Calculated properties

aqueous-phase scission of the Si-O linkage by HF in the Si(CH$_3$)(OH)$_2$-OSiH$_3$ cluster representing a low-κ SiCOH dielectric, 1 M etchant, 2 more waters treated explicitly, associative channel
functional: r²SCAN-D4/SMD//B3LYP-D4
remark: this method missed its lab check; the change with temperature is unreliable
log10 of the pseudo-first-order Eyring rate constant per bond in s⁻¹ at 80 °C and 1 mol/L etchant: 2.8

Nb4N3 [I4/mmm], Cd migration by the vacancy mechanism, on Nb's site, paired with a vacancy of Nb
functional: RPBE on r²SCAN geometries
remark: not checked against measurements
solute–vacancy binding enthalpy at 0 K (positive when the pair is bound): 0.34 eV

Hf solute at the Σ5(210)[001] STGB in fcc Rh, solute swapped for a Rh atom 1.8 Å from the plane of the boundary, one per 0.81 nm² of boundary area
functional: r2SCAN
remark: this method missed its lab check
solute segregation energy, referenced to a substitutional site in bulk Rh (negative values favour segregation): -0.46 eV

amorphous form of InGaZnO$_4$, Zn atom (neighbours O at 1.93, 2.01 and 2.06 Å; H at 1.89 Å; nearest metal In at 2.79 Å; 1.77 Å from the defect) at an O vacancy holding one H (charge 0; as H on metal; the missing O was bonded to 3 In and 1 Zn; nearest metals Zn at 1.8 Å, In at 1.9 Å, In at 2.3 Å, In at 2.3 Å and Ga at 3.5 Å)
functional: LAK on r²SCAN geometries
remark: not checked against measurements; a learned potential made the glass; it may ionize in a larger cell; the isotropic part lacks core polarization; this form is never the stable one in HSE06
A$_{iso}$(⁶⁷Zn): 106 MHz
zinc-67 principal hyperfine parameter A of smallest magnitude: 99.0 MHz
principal value of A(⁶⁷Zn) with the second-largest magnitude: 102 MHz
⁶⁷Zn hyperfine coupling A$_{zz}$ (largest-magnitude principal value): 118 MHz

gaseous BMe2(NiPr2), name: (diisopropylamino)dimethylborane
functional: ωB97M-V without VV10//ωB97X-D3(BJ)
μ: 1.37 D

amorphous WO3, reaction W-O + HCl → W-Cl + H-O of one molecule with one W-O bond, at one 1.7 Å bond picked for a low transition state, with the attacked W bonded to 4 O, and the leaving O to 1 W
functional: rev-vdW-DF2 on r²SCAN+rVV10 geometries
remark: the same calculation in r2SCAN+rVV10 missed its lab check on reaction energies; a learned potential made the glass; other bonds change too; its cells are open ones, with large voids; the search is unsure in glasses with a metal; the molecule splits at another bond first; the attacked bond doesn't fully break
product-state energy with the free molecule plus empty glass as the zero of energy (negative = more stable): -1.02 eV

gas-phase protolysis Co(Me-amd)2 + HCOOH → Co(Me-amd)(HCOO) + HMe-amd, HMe-amd: N,N'-dimethylacetamidine, Me-amd: N,N'-dimethylacetamidinate
functional: r²SCAN-D4//ωB97X-D3(BJ)
remark: the same calculation in ωB97M-V missed its lab check on transition metals' reaction enthalpies
molar reaction enthalpy Δ$_r$H at T = 298 K: -25.3 kJ mol⁻¹

gaseous CoCp(CO)(PH3), name: carbonyl(cyclopentadienyl)(phosphine)cobalt
functional: G0W0@ωB97X-D3(BJ)//ωB97X-D3(BJ)
remark: not checked against measurements
binding energy of occupied level 1 counted down from the HOMO, degenerate levels counted once: 6.7 eV
binding energy of occupied level 2 counted down from the HOMO, degenerate levels counted once: 6.9 eV
binding energy of occupied level 3 counted down from the HOMO, degenerate levels counted once: 7.5 eV
binding energy of occupied level 4 counted down from the HOMO, degenerate levels counted once: 8.7 eV
binding energy of occupied level 5 counted down from the HOMO, degenerate levels counted once: 9.2 eV
binding energy of occupied level 6 counted down from the HOMO, degenerate levels counted once: 9.3 eV

Ti at the coincidence interface of Mo(110) with Ti(0001), most open Mo site substituted, 1 solute/1.05 nm², supercell of 15:14 surface cells, relative rotation 0.4°, strain in Ti 1.4% and -0.6%
functional: r2SCAN
remark: not checked against measurements; an idealized interface, with no sites tried inside the Ti; the partner has distorted; a lower, rearranged form isn't counted
solute segregation energy, referenced to a substitutional site in bulk Mo (negative values favour segregation): 0.43 eV

reaction Ir(C2H4)2(acac)* → Ir(C2H4)2* + acac* on Ir(211) precovered with 6.6 CH3 per nm², 1.82 nm² cell, acac: acetylacetonate
functional: harmonic transition-state theory on r²SCAN+rVV10//rev-vdW-DF2
remark: the same calculation in rev-vdW-DF2 missed its lab check on clean surfaces' barriers; the barrier may be far too high, as the path may not begin at the reactant's lowest pose; DFT didn't follow the whole path; may be too fast, as any rise to the separated fragments isn't counted
log10(k$_1$/s⁻¹), forward step, T = 200 °C: 6.2
log10(k$_1$/s⁻¹), forward step, T = 300 °C: 6.9
log10(k$_1$/s⁻¹), forward step, T = 400 °C: 7.4

polar orthorhombic ZrO$_2$(111) thin film (space group Pca2_1) with vanadium (111) top and bottom electrodes shorted together, 6-cation-plane slab, vanadium in the bcc structure strained in plane to fit the ferroelectric, abrupt interfaces, no domain walls, polarization taken relative to the cubic CaF2-type phase
functional: r²SCAN+rVV10
remark: this method missed its lab check; an electrode reconstructed; includes any change in the interface's bonding
switching-induced shift of the electron injection barrier (P away from minus toward the electrode): -0.16 eV
effective screening length: -0.021 angstrom

ferroelectric orthorhombic HfO$_2$, Mg-Sc pair (Mg$_{\mathrm{Hf}}$–Sc$_{\mathrm{Hf}}$), charge 0, spin 1/2, about C1 symmetry, nucleus: Sc with 6 O at 2.02 to 2.26 Å, part of the defect, 4.17 Å from the atom with the most spin
functional: r²SCAN on HSE06 geometries
remark: a lower, rearranged state exists; the electron may be partly the host's own
spin-up minus spin-down electron count in the atom's Voronoi cell: 0.000 electrons